Simulation summary

DFT (PBEsol) run on trigonal BaTiP2O8 in P-3m1 finished: elastic constant C33 = 84.61 GPa, elastic constant C44 = 42.59 GPa, Poisson's ratio (Hill average) = 0.271, longitudinal speed of sound in a polycrystal = 6.007 km/s, transverse speed of sound in a polycrystal = 3.369 km/s, elastic Debye temperature = 463.8 K